{"formula": "Sc-substituted bare GaN(10-10) (single Sc, nearest same-type top-layer site not bonded to the reaction site)", "case": "reaction NH3(g) → NH2* + H* (dissociative adsorption; NH2 goes to the Ga atom and H to the N atom) at two bonded surface atoms (bare Ga and bare N), 1.32 nm² surface cell", "xc": "RPBE//r2SCAN+rVV10", "remark": "r2SCAN+rVV10 missed its lab check on barriers; the adsorbed state is at another site", "activation energy with respect to the adsorbed reactant [eV]": 0.89}
{"formula": "Si0.5Ge0.5(100)-(2×1), with one H on each dimer atom", "case": "etch step (*Ge)2(*SiH)GeF + HF(g) + H2O(g) → (*Ge)2GeF2 + *SiH2 + H2O(g) (HF breaking the Ge-Si dimer bond, with H2O as the proton's relay), 1.22 nm² surface cell", "xc": "HSE06-D3(BJ)//r2SCAN+rVV10", "remark": "r2SCAN+rVV10 missed its lab check on barriers; one random arrangement of the alloy", "reaction barrier with respect to the adsorbed reactant [eV]": 1.57, "TS energy relative to separated reactants [eV]": 0.68, "reverse reaction barrier with the products still adsorbed [eV]": 1.57}
{"formula": "fluorinated m-HfO2(-111), F areal density 18.3 × 10¹⁴ cm⁻²", "case": "ligand transfer F* + SiCl4 → Cl* + SiFCl3, which hands Cl to a top Hf atom (originally bonded to 5 F and 3 O; already with 1 Cl in place of as many F), 1.31 nm² surface cell", "xc": "ωB97M-V//r2SCAN+rVV10", "remark": "r2SCAN+rVV10 missed its lab check on barriers; a higher saddle may lie on the way; the starting surface has a lower form; the surface is metastable, as it has a lower form", "reaction barrier with respect to the adsorbed reactant [eV]": 1.16, "TS energy relative to separated reactants [eV]": 0.66, "reverse reaction barrier with the products still adsorbed [eV]": 0.47, "overall barrier including desorption (largest rise from any state to a later one) [eV]": 1.75}
{"formula": "a-SiO2 slab with 4.1 surface OH per nm²", "case": "reaction PhPO3H2 → C6H6O3P* + H* (by O-H scission, opening one of the surface's Si-O bonds; PhPO3H2 = phenylphosphonic acid), 1.45 nm² supercell", "xc": "rev-vdW-DF2//r2SCAN+rVV10", "remark": "r2SCAN+rVV10 missed its lab check on barriers; one patch of a glass that a learned potential made; the slab has a lower form", "energy barrier with respect to the adsorbed state [eV]": 1.25, "TS energy relative to separated reactants [eV]": -0.33}
{"formula": "amorphous TiO2 with 4.1 OH per nm²", "case": "reaction O-H* + MoCl5 → O-MoCl4* + HCl at a full inhibitor layer of bis(dimethylamino)dimethylsilane (bound by SiMe2(NMe2)2 + H* → SiC4H12N* + C2H7N; 2.0 per nm²), 1.46 nm² cell", "xc": "r2SCAN+rVV10", "remark": "not checked against measurements; one patch of a glass that a learned potential made; the adsorbed precursor is ionized, so this holds only at about one per cell", "energy barrier with respect to the adsorbed state [eV]": 0.61}
{"formula": "otherwise hydrogen-terminated silicon (001)-(2×1) with one antimony atom just below the adsorption site", "case": "reaction B2H6(g) → BH3* + BH3(g) (dissociative adsorption) at the two atoms of one dimer (bare Si and bare Si), 2.36 nm² surface cell", "xc": "HSE06-D3(BJ)//r2SCAN+rVV10", "remark": "r2SCAN+rVV10 missed its lab check on barriers; the products lie above the transition state; the saddle covers only part of the step", "activation energy with respect to the adsorbed reactant [eV]": 0.92, "transition state energy with respect to the isolated reactants [eV]": 0.61, "overall energy barrier including desorption (largest rise from any state to a later one) [eV]": 1.36}
{"formula": "a-SiO2 with OH:Si = 1:6 (Si36O75H6 cell)", "case": "reaction Si-OH + HF → Si-F + H2O of one molecule with one Si-OH bond, at the bond with the lowest TS energy found", "xc": "r2SCAN+rVV10", "remark": "barely checked against measurements; the glass is a bond-switching model; probably about 0.2 eV too low, to judge by coupled cluster on molecules", "activation energy E_a from the lowest-energy pre-reaction state at the bond [eV]": 0.93}
{"formula": "hydroxylated m-ZrO2(-111) surface (4.5 bridging OH/nm²)", "case": "reaction C4H12NOSi* + H2 → C4H13NOSi + H* at a full inhibitor layer of bis(dimethylamino)dimethylsilane (bound by SiMe2(NMe2)2 + H* → SiC4H12N* + C2H7N; 2.3 per nm²), 1.33 nm² supercell", "xc": "rev-vdW-DF2//r2SCAN+rVV10", "remark": "r2SCAN+rVV10 missed its lab check on layers' densities and losses; a higher saddle may lie on the way", "energy barrier with respect to the adsorbed state [eV]": 1.70, "TS energy relative to separated reactants [eV]": 1.62}
{"formula": "otherwise hydrogen-terminated silicon (001)-(2×1) with one phosphorus atom just below the adsorption site", "case": "reaction SiH2Cl2(g) → SiH2Cl* + Cl* (dissociative adsorption) at the two atoms of one dimer (bare Si and bare Si), 2.36 nm² surface cell", "xc": "r2SCAN+rVV10", "remark": "this method missed its lab check on barriers; a lower path may exist", "activation energy with respect to the adsorbed reactant [eV]": 0.21, "transition state energy with respect to the isolated reactants [eV]": -0.11, "reverse barrier height with respect to an intermediate [eV]": 1.38, "max(E_j − E_i) over all states i and later states j of the reaction path [eV]": 0.21}
{"formula": "Cu2O(100) with a bridging OH density of 5.6 nm⁻², as a model of the native oxide on Cu", "case": "reaction O-H* + Mo(NtBu)2(NMe2)2 → O-Mo(NtBu)2(NMe2)* + HNMe2 (Mo(NtBu)2(NMe2)2 = bis(tert-butylimido)bis(dimethylamido)molybdenum), 1.43 nm² supercell", "xc": "optB88-vdW//r2SCAN+rVV10", "remark": "r2SCAN+rVV10 missed its lab check on barriers", "energy barrier with respect to the adsorbed state [eV]": 0.42, "TS energy relative to separated reactants [eV]": -0.97}
{"formula": "amorphous LaAlO3 network", "case": "reaction La-O + H2O → La-OH + H-O of one molecule with one La-O bond, one representative site: d(La–O) = 2.5 Å, attacked La neighbors 8 O, leaving O neighbors 1 Al + 3 La, ∠La–O–X = 92°, 98°, 104° from this bond", "xc": "r2SCAN+rVV10", "remark": "barely checked against measurements; a learned potential made the glass; other bonds change too; probably about 0.2 eV too low, to judge by coupled cluster on molecules; the search is unsure in glasses with a metal; includes the molecule's move from another atom, where it may react more easily; the attacked bond doesn't fully break; a higher saddle may lie on the way", "activation energy E_a from the lowest-energy pre-reaction state at the bond [eV]": 0.93}
{"formula": "hydrogen-passivated silicon (001) 2×1 surface at −3.0% strain parallel to the surface", "case": "reaction GeH4(g) + H* → GeH3* + H2(g) (exchange with a surface group; the two bonds swap partners) at a surface Si atom, 2.22 nm² surface cell", "xc": "RPBE//r2SCAN+rVV10", "remark": "not checked against measurements; a lower path may exist", "activation energy with respect to the adsorbed reactant [eV]": 2.68, "transition state energy with respect to the isolated reactants [eV]": 2.85, "reverse activation barrier measured from the adsorbed final state [eV]": 2.87, "overall energy barrier including desorption (largest rise from any state to a later one) [eV]": 2.85}